Calculated properties

* monoclinic Sr$_2$Ag$_2$In in C2/c, No. 15, (010)-oriented surface, film thickness 12.2 Å: PET-MAD-S 1.6 (machine-learned potential) surface energy 0.7 J/m2